[rVV10] Sb6SSe3Te5 (space group Cm, monoclinic), two-dimensional structure, N = 2 layers (remark: doubtful): CBM depth below vacuum = 4.8 eV
[DFT-LDA] Sc2Sb2Se3Te3 (space group Cm, monoclinic), two-dimensional structure, 1-layer (remark: doubtful): CBM depth below vacuum = 4.3 eV
[HISS] MgCdZnTe3, film with its surfaces parallel to the (010) planes, around 9 Å in thickness, indices relative to the ordered structure's axes: CBM depth below vacuum = 3.1 eV
[r2SCAN meta-GGA] YLuO3(0001) surface (space group R-3, rhombohedral), 9.9-Å-thick slab: CBM depth below vacuum = 0.8 eV
[DFT-LDA] Ge2Sb2Se5 (space group P-3m1, trigonal), two-dimensional structure, 1-layer: CBM depth below vacuum = 4.8 eV
[DFT (PBEsol)] TlCdInBr6(11-20) surface (space group P312, trigonal), 10.5-Å-thick slab: CBM depth below vacuum = 4.1 eV
[DFT (PBEsol)] CuC3NH4I, neutral H monovacancy (site 4 of 4) in a sheet, 40-atom host supercell (remark: doubtful): CBM depth below vacuum = 4.5 eV
[HLE16] Ga2AlAs3 (space group Cc), (010) surface, 3.5 Å film: CBM depth below vacuum = 4.2 eV
[HSE12] CmCl3(10-10) surface (space group P63/m, hexagonal), 6.4-Å-thick slab: CBM depth below vacuum = 2.9 eV
[DFT (PBEsol)] TlMnSbI6(11-20) surface (space group P312, trigonal), 15.0-Å-thick slab: CBM depth below vacuum = 4.1 eV
[r2SCAN meta-GGA] CuPtF6(10-10) surface (space group R-3, rhombohedral), 5.8-Å-thick slab: CBM depth below vacuum = 8.7 eV
[r2SCAN meta-GGA] cubic CsK2Sb(1 1 0) surface, 6.0-Å-thick slab: CBM depth below vacuum = 1.6 eV; vs experimental value: CsK2Sb (Fm-3m): electron affinity = 1.1 eV